With ωB97M-V//ωB97X-D3(BJ), we obtain for the gas-phase dissociative ionization e⁻ + HfMeF2 → HfMeF⁺ + F + 2 e⁻ (remark: not checked against measurements) a thermochemical threshold at 0 K of 13.74 eV. Calculations on the gas-phase dissociative electron attachment e⁻ + ZrCpCl3 → ZrCpCl2 + Cl⁻ with B2GP-PLYP-D3(BJ)//ωB97X-D3(BJ) (remark: not checked against measurements) yield a thermochemical threshold at 0 K of 1.28 eV. With CCSD(T)//ωB97X-D3(BJ), we obtain for the reaction AlCl₃(PH₃)(g) + e⁻ → AlCl₂(PH₃)⁺(g) + Cl⁻(g) + e⁻ (remark: not checked against measurements) a thermochemical threshold at 0 K of 7.93 eV. With ωB97M-V//ωB97X-D3(BJ), we obtain for the gas-phase dissociative ionization e⁻ + InMe(OiPr) → InMe + OiPr⁺ (rearranged) + 2 e⁻ (remark: not checked against measurements) a thermochemical threshold at 0 K of 7.46 eV.